formula, system, method, remark, result
the gas-phase reaction RuCp(dmpd) → Ru(dmpd) + Cp, "dmpd: 2,4-dimethylpentadienyl", a collision-limit estimate on ωB97M-V//PBE0-D3(BJ), "not checked against measurements; unsure, as CCSD(T) disagrees", upper-limit estimate of log10(k_∞ / s⁻¹) at T = 200 °C -36.7; upper-limit estimate of log10(k_∞ / s⁻¹) at T = 300 °C -26.6; upper-limit estimate of log10(k_∞ / s⁻¹) at T = 400 °C -19.5
SiF2 on Si-terminated CoSi2(111), -, rev-vdW-DF2, this method missed its lab check on binding energies, "adsorption Gibbs free energy ΔG_ads(T, p) at T = 200 °C and p = 10 Pa, harmonic approximation -0.71 eV; adsorption Gibbs free energy ΔG_ads(T, p) at T = 300 °C and p = 10 Pa, harmonic approximation -0.46 eV; adsorption Gibbs free energy ΔG_ads(T, p) at T = 400 °C and p = 10 Pa, harmonic approximation -0.20 eV"
amorphous Al2O3 film between (110)-oriented molybdenum electrodes, O atom (bonded to 2 Al at 1.70 to 1.80 Å and 1 Mo at 2.37 Å; 2.4 Å into the amorphous Al2O3 from the electrode's outer plane) in a stack, PBEsol ΔSCF on r²SCAN geometries, "atoms' shifts narrowly missed their lab check; one small model of the interface; the stack has a lower, rebuilt form; the oxide's binding energies are probably too high", "O 1s binding energy relative to the Fermi level, calibrated to one measured line 530.80 eV"
dissociative electron capture by gaseous WF5(SH) to give WF4(SH) + F⁻, -, ωB97M-V//ωB97X-D3(BJ), not checked against measurements, thermochemical threshold E_th(0 K) 0.72 eV